DFT results

PET-OMat-S (machine-learned potential) gives SrCu₂P (space group I4̄m2) an average volume per atom of 20.0 Å3/atom.
PBEsol gives B1 MgSe (under 3 GPa) an average lattice thermal conductivity at 300 K of 15.99 W m-1 K-1 and a direction-averaged lattice contribution to the thermal conductivity at 300 K with every element isotopically pure of 16.65 W m-1 K-1.
WC predicts that Ti₃NiCu₈ (space group P3̄m1) has a calculated band-gap energy of 0.00 eV.
BEEF-vdW gives MgScNO (space group Pmma) a lowest zone-center optical phonon frequency (negative if imaginary) of 123.9 cm-1.
LAK predicts that Y4AsBiSb2 (space group Cmmm) (remark: doubtful: it includes the strain energy of another functional's geometry) has a formation energy per atom of -1.21 eV atom⁻¹.
r2SCAN predicts that Sn₂Si₃Ge₃ (space group Pm) (+2% uniaxial deformation along [001]) has a maximum distance from Ge to its first-shell neighbors of 2.666 Å and a mean strain normal to the load axis of -0.358 %.
PBEsol predicts that PoGa₂S₄ (space group I4/m) has a direction-averaged hole mass mh (harmonic mean) of 0.743 m_0, a shear modulus (VRH average) of 20.60 GPa, a VRH Young's modulus of 46.65 GPa, a C11 of 51.78 GPa, a C12 of -11.88 GPa and a C13 of 9.30 GPa.
r2SCAN predicts that Mn3Sn (space group Fm-3m) (remark: not the ground state) has a net magnetic moment μ of 2.78 μB per atom.